First-principles data

HSE06 gives a neutral Mo vacancy defect (site 3 of 3) in WMo₃S₂Se₆ [Pm, no. 6] (24-atom supercell) (remark: doubtful: the cell, or its vacuum, may be too small for this result) a theoretical widest gap near the Fermi level of 0.322 eV and a theoretical gap between filled and empty levels of 0.322 eV.